amorphous SiO2 surface bearing 4.1 OH groups per nm², reaction RuCpEt(CO)2 → Ru(C5H5)Et(CO)* + CO (RuCpEt(CO)2 = dicarbonyl(cyclopentadienyl)(ethyl)ruthenium), 1.45 nm² of surface per supercell by r2SCAN+rVV10 (remark: one patch of a glass that a learned potential made; the slab has a lower form) => Bader charge of the reacting O atom at the transition state -1.45 e, Bader charge of the reacting Ru atom at the transition state 0.82 e, Bader charge of the reacting C atom at the transition state 1.05 e
amorphous Al2O3 surface bearing 7.2 OH groups per nm², reaction O-H* + WCl5 → O-WCl4* + HCl at a full inhibitor layer of acetic acid (bound by AcOH + OH* → C2H3O2* + H2O; 5.4 per nm²), 1.11 nm² of surface per supercell by r2SCAN+rVV10 (remark: a surface atom is drawn up, over an unknown barrier; an unconfirmed saddle; one patch of a glass that a learned potential made; other bonds change too; the reference layer relaxed to a lower form; the slab has a lower form) => Bader charge of the reacting O atom at the transition state -1.21 e, Bader charge of the reacting H atom at the transition state 0.49 e, Bader charge of the reacting W atom at the transition state 2.39 e, Bader charge of the reacting Cl atom at the transition state -0.51 e
hydroxylated monoclinic HfO2(-111) surface with terminal and bridging OH densities of 2.3 and 2.3 nm⁻², respectively, reaction Mo(CO)6 → Mo(CO)5* + CO (neutral ligand's displacement), slab model with a 1.31 nm² lateral cell by r2SCAN+rVV10 => Bader charge of the reacting O atom at the transition state -1.34 e, Bader charge of the reacting Mo atom at the transition state 1.47 e, Bader charge of the reacting C atom at the transition state 1.03 e